DFT results

compound  space group  case  theory  work function [eV]
Hf2Si3  #59  (111) slab  r2SCAN+rVV10  4.4
Ni3ZnAlGe5  #71  (100) slab, NM calculation  DFT (r2SCAN)  4.7
NbPtGe  Pnma  (112) surface  DFT (r2SCAN)  4.8
WNiB2  #62  (112) slab, NM calculation  DFT (r2SCAN)  5.1